NaLi₃TeO₅ (P1̄, no. 2) by r2SCAN -> volume 9.9 Å³/atom